Computed values

| compound | case | theory | DOS within ~0.2 eV of E_F [states/eV per atom] |
|---|---|---|---|
| ZnSiSe3 | 2D form | GGA-PBEsol | 0.242 |